## BrSb2ScSe4 (space group C2/m, monoclinic)
r2SCAN meta-GGA results
remark: doubtful
electron effective mass: 0.34 m₀

## NiO6SeSr (space group P312, trigonal)
DFT-LDA results
electron effective mass: 2.08 m₀

## NaC2O2 (space group C2/m)
GGA-PBEsol results
electron effective mass: 2.59 m₀

## RbGeAs (space group P3m1)
GGA-PBEsol results
remark: doubtful: the gap is so narrow that the bands may be inverted
electron effective mass: 0.69 m₀

## AlGaSe3 (space group Cc, monoclinic)
WC results
electron effective mass: 0.18 m₀

## ordered Cs0.25K0.75HS (space group R3m, rhombohedral)
GGA-PBEsol results
electron effective mass: 0.38 m₀

## Pb3S4Zn (space group C2/m, monoclinic)
HSE06 hybrid DFT results
remark: doubtful: it relaxed to a cell whose proportions differ from the given one's by over 8%
electron effective mass: 0.23 m₀

## Cl5Rb2Sc (space group P4/mmm, tetragonal)
r2SCAN meta-GGA results
remark: doubtful
electron effective mass: 2.68 m₀

## RbNa4CuO2Se (space group P4/mmm)
r2SCAN+D3(BJ) results
electron effective mass: 0.69 m₀

## Cl4F2Rb2Sn (space group C2/m, monoclinic)
GGA-PBEsol results
electron effective mass: 0.70 m₀

## ordered MgSnP1.5As0.5 (space group C2, monoclinic)
DFT-LDA results
electron effective mass: 0.10 m₀

## Cl6Na2Zr (space group R-3, rhombohedral)
DFT-LDA results
remark: doubtful
electron effective mass: 2.78 m₀

## K2P2Pt (space group Cmcm, orthorhombic)
r2SCAN meta-GGA results
remark: doubtful
electron effective mass: 0.86 m₀

## AgI2O6Rb (space group Pm, monoclinic)
GGA-PBEsol results
electron effective mass: 0.43 m₀

## Mg2P4PbSi (space group I-4, tetragonal)
HSE06 hybrid DFT results
electron effective mass: 0.36 m₀

## La3Au3BiSbPH3 (space group R3)
rMS-RPBEl results
electron effective mass: 0.26 m₀

## BInLi2S4 (space group I-4, tetragonal)
HSE06 hybrid DFT results
electron effective mass: 0.42 m₀

## ordered Cd0.5Hg0.5S0.25Se0.5Te0.25 (space group C2, monoclinic)
r2SCAN meta-GGA results
remark: doubtful: the gap is so narrow that the bands may be inverted
electron effective mass: 0.03 m₀

## Cl2GaI3Na4 (space group Cm, monoclinic)
r2SCAN meta-GGA results
remark: doubtful
electron effective mass: 0.90 m₀

## LiBiF4 (space group I41/amd)
r2SCAN meta-GGA results
electron effective mass: 1.05 m₀

## Pb2MgSSe2 (space group Imm2)
DFT-LDA results
electron effective mass: 0.20 m₀

## AsMgPSi (space group I2_12_12_1, orthorhombic)
r2SCAN meta-GGA results
electron effective mass: 0.34 m₀

## Be2Cd2HgS5 (space group R3m, rhombohedral)
r2SCAN meta-GGA results
electron effective mass: 0.21 m₀

## Al3In3P4As2 (space group P3m1)
r2SCAN meta-GGA results
remark: doubtful: two programs disagree under PBEsol
electron effective mass: 0.36 m₀